CsRb5Au2C8N8 in P1 by DFT (r2SCAN) (remark: doubtful: the cell and its end members may not have kept one structure) -> E_mix (ref. Cs3AuC4N4 and Rb3AuC4N4, both R3c) 1.218 meV per atom